* gas-phase dissociative attachment (e + Ru(CO)(PH3) → CO + Ru(PH3)⁻): ωB97M-V//ωB97X-D3(BJ) (remark: not checked against measurements; a ground state's spin is unsure; spin-contaminated) thermochemical threshold energy at 0 K 1.48 eV
* gas-phase ion-pair formation e⁻ + Ti(CH2SiMe3)Cl3 → TiCl3⁻ + CH2SiMe3⁺ (rearranged) + e⁻: r2SCAN-D4//ωB97X-D3(BJ) (remark: not checked against measurements) thermochemical threshold energy at 0 K 7.19 eV
* the gas-phase dissociative ionization e⁻ + SiCl2(OiPr) → SiCl(OiPr) + Cl⁺ + 2 e⁻: PBE0-D3(BJ)//ωB97X-D3(BJ) (remark: not checked against measurements) thermochemical threshold energy at 0 K 15.84 eV
* SbF + F⁻ channel of DEA to gaseous SbF2: PBE0-D3(BJ)//ωB97X-D3(BJ) (remark: not checked against measurements) thermochemical threshold energy at 0 K 1.18 eV
* the gas-phase dissociative electron attachment e⁻ + As(NH2)3 → As(NH2)2 + NH2⁻: r2SCAN-D4//ωB97X-D3(BJ) (remark: not checked against measurements) thermochemical threshold energy at 0 K 2.27 eV
* the gas-phase dissociative ionization e⁻ + GeMe2F → GeMeF + CH3⁺ + 2 e⁻: r2SCAN-D4//ωB97X-D3(BJ) (remark: not checked against measurements) thermochemical threshold energy at 0 K 11.79 eV
* gas-phase dissociative electron attachment e⁻ + AlH3(PMe3) → AlH2(PMe3)⁻ + H: PBE0-D3(BJ)//ωB97X-D3(BJ) (remark: not checked against measurements) thermochemical threshold energy at 0 K 2.93 eV
* gas-phase ion-pair formation e⁻ + AlH(tBu) → Al(tBu)⁺ + H⁻ + e⁻: B2GP-PLYP-D3(BJ)//ωB97X-D3(BJ) (remark: not checked against measurements) thermochemical threshold energy at 0 K 8.37 eV
* gas-phase dissociative electron attachment e⁻ + Ge(O)Me2 → Ge(O)Me⁻ + CH3: CCSD(T)//ωB97X-D3(BJ) (remark: not checked against measurements) thermochemical threshold energy at 0 K 0.78 eV
* gas-phase ion-pair formation e⁻ + HfEt(NMe2) → Hf(NMe2)⁺ + C2H5⁻ + e⁻: r2SCAN-D4//ωB97X-D3(BJ) (remark: not checked against measurements; the spin-orbit correction may lower a closed shell slightly too much) thermochemical threshold energy at 0 K 9.01 eV
* the gas-phase dissociative electron attachment e⁻ + In(CF3) → In⁻ + CF3: B2GP-PLYP-D3(BJ)//ωB97X-D3(BJ) (remark: not checked against measurements; an atom's spin-orbit lowering may be too small) thermochemical threshold energy at 0 K 2.20 eV
* gas-phase dissociative electron attachment e⁻ + ZrF(NMe2) → Zr(NMe2) + F⁻: CCSD(T)//ωB97X-D3(BJ) (remark: not checked against measurements; a ground state's spin is unsure) thermochemical threshold energy at 0 K 3.20 eV
* gas-phase ion-pair formation e⁻ + GeH(OMe) → GeH⁻ + OCH3⁺ (rearranged) + e⁻: PBE0-D3(BJ)//ωB97X-D3(BJ) (remark: not checked against measurements) thermochemical threshold energy at 0 K 9.75 eV
* gas-phase dissociative ionization e⁻ + InH(OiPr) → In(OiPr)⁺ + H + 2 e⁻: CCSD(T)//ωB97X-D3(BJ) (remark: not checked against measurements) thermochemical threshold energy at 0 K 9.15 eV
* process CFBr2(g) + e⁻ → CFBr(g) + Br⁺(g) + 2e⁻: B2GP-PLYP-D3(BJ)//ωB97X-D3(BJ) (remark: not checked against measurements) thermochemical threshold energy at 0 K 13.64 eV
* gas-phase dissociative attachment (e + Fe(CO)(NO) → NO + Fe(CO)⁻): PBE0-D3(BJ)//ωB97X-D3(BJ) (remark: not checked against measurements) thermochemical threshold energy at 0 K 1.48 eV
* process Mo(O)HCl(g) + e⁻ → MoHCl(g) + O⁺(g) + 2e⁻: ωB97M-V//ωB97X-D3(BJ) (remark: not checked against measurements) thermochemical threshold energy at 0 K 20.31 eV
* gas-phase dissociative ionization e⁻ + AlMe(OtBu) → AlMe + OtBu⁺ (rearranged) + 2 e⁻: PBE0-D3(BJ)//ωB97X-D3(BJ) (remark: not checked against measurements) thermochemical threshold energy at 0 K 9.33 eV
* gas-phase dissociative ionization e⁻ + InCl2(StBu) → InCl2 + StBu⁺ (rearranged) + 2 e⁻: B2GP-PLYP-D3(BJ)//ωB97X-D3(BJ) (remark: not checked against measurements) thermochemical threshold energy at 0 K 9.29 eV
* SiCl2(OSiH3)⁺ formation from gas-phase SiCl3(OSiH3) (e⁻ + SiCl3(OSiH3) → SiCl2(OSiH3)⁺ + Cl + 2e⁻): ωB97M-V//ωB97X-D3(BJ) (remark: not checked against measurements) thermochemical threshold energy at 0 K 12.06 eV
* WBr4⁺ formation from gas-phase WBr5 (e⁻ + WBr5 → WBr4⁺ + Br + 2e⁻): CCSD(T)//ωB97X-D3(BJ) (remark: not checked against measurements) thermochemical threshold energy at 0 K 9.81 eV
* the gas-phase dissociative electron attachment e⁻ + AcOMe → CH3OC(O)CH2 + H⁻, parent molecule: methyl acetate: PBE0-D3(BJ)//ωB97X-D3(BJ) (remark: not checked against measurements) thermochemical threshold energy at 0 K 3.45 eV
* gas-phase dissociative attachment (e + Co(CO)2(NO)(NH3) → NO + Co(CO)2(NH3)⁻): PBE0-D3(BJ)//ωB97X-D3(BJ) (remark: not checked against measurements; the double hybrid and the other functionals disagree) thermochemical threshold energy at 0 K 1.67 eV
* gas-phase dissociative ionization e⁻ + As(vinyl)3 → As(vinyl)2 + C2H3⁺ + 2 e⁻: r2SCAN-D4//ωB97X-D3(BJ) (remark: not checked against measurements) thermochemical threshold energy at 0 K 11.28 eV